DFT results

Formula; Space group; System; Functional; Remark; Result
(001) facet of monoclinic HfO2 hydroxylated to 7.6 bridging OH sites per nm²; -; "band of the antisymmetric Mo-O stretch of O bonded to two Hf and Mo (mixed with the skeletal bend at Hf bonded to seven O; skeletal bend at Mo bonded to five O; the higher in wavenumber of 2 such; one mode per cell) at the reacting site after the step O-H* + O-MoO2Cl* → (O)2MoO2* + HCl (earlier: MoO2Cl2 binds at O-H and loses Cl as HCl), 1.1 nm² cell"; PBEsol; "such values missed their lab check in r2SCAN+rVV10; the product may have lower forms; less sure, as it couples to atoms that were held"; harmonic wavenumber 632 cm-1
zinc-blende GaP; -; (S_P + V_Ga) complex, charge 0, spin 1, about C3v symmetry, nucleus: Ga with 4 P at 2.36 to 2.38 Å, 2.36 Å from the atom with the most spin, mean of 6 alike; r²SCAN on HSE06 geometries; "rough, as it's sensitive to the k-mesh; the isotropic part lacks core polarization; in a test radical the isotropic part was over 25% off the all-electron value"; "isotropic ⁶⁹Ga hyperfine coupling a -9.53 MHz; axial ⁶⁹Ga hyperfine coupling b (A∥ = a + 2b) 2.91 MHz"
interstitial N in the subsurface region of the Si-terminated h-MoSi2(10-11) surface; -; the most weakly bound atom of an adsorbed layer of 5.6 N atoms/nm² (4 per cell), with the others left on the surface, most stable site up to 2.15 Å deep; rev-vdW-DF2; "this method missed its lab check on pure metals; the layer reconstructs the surface, and other reconstructions may be lower; metastable, as a structure with another adatom moved lies lower; reference state: metastable, as a structure with another adatom moved lies lower"; energy relative to N on the surface 0.67 eV
amorphous indium gallium zinc oxide with an atomic ratio of In:Ga:Zn = 2:3:1; -; "O atom (bonded to 1 In and 2 Ga; 2.35 Å from the defect) at interstitial H (charge -1; as H on metal; nearest metals Ga at 1.6 Å, Ga at 2.3 Å, Ga at 2.5 Å, Ga at 2.7 Å and Ga at 3.0 Å)"; HSE06 on r²SCAN geometries; "such values missed their lab check; a learned potential made the glass; usually not the lowest form at this charge"; quadrupole coupling C_Q of ¹⁷O 6.51 MHz
pristine Mo(110) slab; -; "band of the in-plane vibration of H bonded to three Mo (mixed with the bend of CH bonded to two C and Mo; the higher in wavenumber of 2 such; one mode per cell) at the reacting site after the step C5H5* → C5H4* + H* (earlier: Cp is adsorbed alone), 1.1 nm² cell"; r²SCAN+rVV10; "such values missed their lab check in r2SCAN+rVV10; the product may have lower forms"; "harmonic wavenumber 853 cm-1; harmonic wavenumber with D in place of H 606 cm-1"
single Pd atom adsorbed at the B step edge (triangular microfacet) of Cu(111); -; -; r²SCAN+rVV10; -; "distance to the nearest Cu atom (at the step's foot) 2.49 Å; Bader charge (at the step's foot) -0.28 e; magnitude of its Hirshfeld spin moment (at the step's foot) 0.00 μB"
LaF3(0001); -; "ligand transfer F* + BCl3 → Cl* + BFCl2, which hands Cl to a top La atom (originally bonded to 9 F; already with 1 Cl in place of as many F), 1.33 nm² cell"; ωB97M-V//r²SCAN+rVV10; "not checked against measurements; other bonds change too"; "reaction energy (from the separated reactants to the separated products) -0.78 eV; reaction energy (from the separated reactants to the adsorbed products, before desorption) -1.20 eV; desorption energy of the gaseous product 0.42 eV"
amorphous In-Ga oxide (In:Ga = 1:5); -; "O atom (bonded to 1 In and 2 Ga; 3.82 Å from the defect) at interstitial H (charge +1; as a hydroxyl; nearest metals Ga at 2.3 Å, Ga at 2.5 Å, In at 2.5 Å, Ga at 2.6 Å and Ga at 3.0 Å)"; LAK on r²SCAN geometries; "such values missed their lab check; a learned potential made the glass"; quadrupole coupling C_Q of ¹⁷O 5.06 MHz
H interstitial defect in the vicinity of the orthorhombic Hf0.5Zr0.5O2(100)/a-Al2O3 interface; -; 3.6 Å into the amorphous Al2O3 from interface 1, bonded to 1 O at charge +1, bonded to 2 Al at charge -1, Fermi level at the VBM of orthorhombic Hf0.5Zr0.5O2, against H2 molecules; r2SCAN; "one site in one model; not checked against measurements"; "formation energy (charge 0) 2.40 eV; formation energy (charge -1) 4.14 eV"
GaAs(110) (clean surface); -; "C atom (bonded to 3 H and Pt; C-Pt 2.03 Å) of intact adsorbed Pt(MeCp)Me3, coverage 0.74 per nm²"; r²SCAN ΔSCF on r²SCAN+rVV10 geometries; "not checked against measurements; partly dissociated, with a bond stretched by over 18%; less sure, as electrons probably drifted into a level that the hole pulls down"; "core-level C 1s binding-energy shift (relative to C bonded to 3 H and Pt in gaseous Pt(MeCp)Me3) 0.29 eV; final-state (screening) part of the C 1s shift (relative to C bonded to 3 H and Pt in gaseous Pt(MeCp)Me3) -1.45 eV"
2H-MoTe2; P63/mmc; Gd on Mo's site; HSE06; -; "distance from the Gd atom to its nearest neighbour, Te (charge -3) 2.91 Å; displacement of the Gd atom from the lattice site (charge -3) 0.00 Å"
a free-standing (-111) film of 6 cation layers cut from monoclinic (P21/c) ZrO2; -; bare, doped with 1 Sr for Zr and 1 O vacancy per 44 Å² cell, dopants in the second cation layer; PBEsol on r²SCAN+rVV10 geometries; "the same calculation in r2SCAN+rVV10 missed its lab check; includes a move of the O vacancy to the surface"; segregation energy from the film's middle (negative if favorable) -0.776 eV per Sr